DFT results

polar orthorhombic HfO2 [Pca21], fluorine-strontium pair (F_O–Sr_Hf), charge 0, spin 1/2, on the O site with 3 Hf at a mean 2.10 Å, about C1 symmetry, nucleus: Hf with 7 O at 2.03 to 2.27 Å, 3.99 Å from the atom with the most spin
functional: PBEsol on HSE06 geometries
remark: this charge is never the stable one; the electron may be partly the host's own; the isotropic part lacks core polarization
isotropic ¹⁷⁷Hf hyperfine coupling a: 12.3 MHz
axial ¹⁷⁷Hf hyperfine coupling b (A∥ = a + 2b): 5.43 MHz